optB88-vdW gives ZrHf2SSe5 (P3m1) a calculated smallest direct gap of 0.960 eV.

DFT-HSE06 predicts that PbSiO4 (I-4) has a density of 4.457 g/cm³, a mean distance to the nearest neighbour of 1.695 Å, a lattice constant a of 5.356 Å, a lattice constant c of 7.775 Å and a mean distance from the Pb site to its 4 nearest neighbours of 2.031 Å.

DFT (LDA) gives Ta2AuAl (I4/mmm) a formation energy of -0.3 eV per atom.

DFT (LDA) predicts that CsRbSbF5 (Amm2) (remark: doubtful: it includes the strain energy of another functional's geometry) has a formation energy of -2.8 eV per atom.